Calculated properties

According to PBEsol+DMFT, Ta3Co6AsP5 [P31c, trigonal] (long dopant–dopant distance) has a largest persistent d-electron local moment in the paramagnet of 0.109 Bohr magnetons and a maximum equal-time d-shell moment of 1.361 Bohr magnetons. According to LDA, Y substituting for Nb in AlB2-type NbB2 [P6/mmm] (12.5% Y) has a DOS near E_F (about ±0.4 eV) of 0.305 states/eV per atom. At the optB86b-vdW level, Ru5Ni3 [P-6m2, hexagonal] shows a DOS near E_F (about ±0.4 eV) of 1.224 states/eV per atom. According to PBEsol, a neutral Cl vacancy in Cs2PbCl2At2 [I4/mmm] (35-atom cell, from the pure elements) has an energy of formation of 3.26 eV. At the rVV10 level, UO2Cl2 [R-3m] (remark: doubtful) shows a harmonic average of the effective mass of holes over crystal directions of 2.427 mₑ. At the WC level, a neutral Pt-on-Mg antisite defect in Mg3Y3PtCuZn [P3, trigonal] (relative to the pure elements, supercell of 27 atoms) (remark: doubtful: it includes the strain energy of another functional's geometry) shows an energy of formation of -1.19 eV. According to optPBE-vdW, a neutral Mg-on-Zn antisite defect in ordered Mg0.5Zn0.5Rh [P4/mmm, tetragonal] (32 atoms per supercell) has a DOS near E_F (about ±0.4 eV) of 0.789 states/eV per atom. According to HSE03, a neutral Ca vacancy (8-fold site) in Ca3MgAg2 [P4/mmm, tetragonal] (24 atoms per supercell) has a DOS near E_F (about ±0.4 eV) of 0.609 states/eV per atom. According to r2SCANh, Te substituting for Ta in LaTaO4 [Cmc21] (25% Te) (remark: doubtful: the cell isn't fully relaxed) has a calculated largest energy gap near the Fermi level of 1.757 eV, a calculated HOMO-LUMO energy gap ΔE_HL of 1.129 eV, a cell spin magnetic moment of 1 Bohr magnetons and a largest local magnetic moment (spin contribution) of 0.187 Bohr magnetons. According to r2SCAN+SOC, B2 ThSb (110) (10.8 Å slab) has a work function Φ of 3.53 eV. According to r2SCAN, MgPt2Al [I4/mmm, tetragonal] has a lattice constant a of 4.096 Å and a c-axis length of 7.040 Å. At the HSE06 level, a neutral Li interstitial in Ba3InS4Cl [I4/mcm, tetragonal] (relative to the pure elements, supercell of 36 atoms) shows an energy of formation of 0.70 eV. According to PBEsol, Au3In4Bi3 [P3m1] (remark: doubtful) has a DOS near E_F (about ±0.2 eV) of 0.382 states/eV per atom. At the HSE06 level, the (10-10) surface of YSc2Al6 [P6/mmm] (20.1 Å film) shows a DOS near E_F (about ±0.2 eV) of 0.359 states/eV per atom. According to SevenNet-0 (machine-learned potential), a neutral N vacancy (next to 4 In and 2 Sc) in ordered Sc0.5In0.5N [C2/c, monoclinic] (relative to the pure elements, supercell of 32 atoms) has an energy of formation of 2.00 eV. At the HSE06+D3(BJ) level, a sheet of Ni5AlSe2 [I4/mmm, tetragonal] (2-layer) shows a work function Φ of 5.02 eV. According to r2SCAN, a neutral Sb vacancy in Ni5Ga2Sb [I4/mmm, tetragonal] (32 atoms per supercell) has a DOS near E_F (about ±0.4 eV) of 0.655 states/eV per atom. At the optB88-vdW level, Cu on the Ni site in MgTiNi4 [F-43m, cubic] (1 in every 16 substituted) shows a DOS near E_F (about ±0.4 eV) of 0.842 states/eV per atom. At the r2SCAN level, GaAl4As4Sb (100) [I-4m2, tetragonal] (8.2 Å slab) shows a specific surface energy of 0.75 J/m^2. At the HSE06 level, Y5Au4Al [P4/mmm] shows a DOS near E_F (about ±0.2 eV) of 0.447 states/eV per atom. At the HSE12s level, the (100) surface of BaCaCdSb2 [Cmc21] (9.4 Å film) shows a calculated band gap of 1.14 eV. According to PBEsol, InAl3As2Sb2 [R3m, rhombohedral] has a lowest zone-center optical phonon frequency (negative if imaginary) of 38.72 1/cm. At the HSE06 level, Ni2Cu (001) [C2/c, monoclinic] (8.1 Å slab) (remark: doubtful: the cells may be in different spin or electronic states, so their differences needn't come from the stated change) shows a work function Φ of 4.28 eV. At the evGW0@r2SCAN level, H2Cd2O3 [P-3m1, trigonal] shows a calculated band gap of 2.31 eV. According to EAM (force field), W2CoPt (100) [I4/mmm, tetragonal] (7.5 Å slab) has a specific surface energy of 2.45 J/m^2. At the HISS level, the (11-20) surface of CdGeTeO6 [P312] (10.1 Å film) shows a calculated E_g (direct) of 3.357 eV. According to LDA, MgTiCu4 [F-43m, cubic] has a DOS near E_F (about ±0.4 eV) of 0.664 states/eV per atom. According to r2SCAN, Sc3Hf9Al22Ga2 [P1] (far pair) has a minimum Ga–Ga separation of 5.260 Å. At the r2SCAN level, the (010) surface of PdZn5 [Cmmm] (17.3 Å film) shows a mean distance to the closest neighbouring atom of 2.678 Å, a film thickness measured between the outermost atomic centers of 15.51 Å and a minimum distance between any two atoms of 2.673 Å. At the LDA level, SrRuAgP [P4/nmm] (remark: doubtful: it includes the strain energy of another functional's geometry) shows an E_form of -0.63 eV per atom. At the r2SCAN level, ordered Ge1.5Si1.5C [Pmm2, orthorhombic] shows a DOS near E_F (about ±0.4 eV) of 0.045 states/eV per atom. At the SevenNet-0 (machine-learned potential) level, Mg4SnS3Te2 [Cm, monoclinic] shows a mean atomic volume of 22.6 Å^3/atom.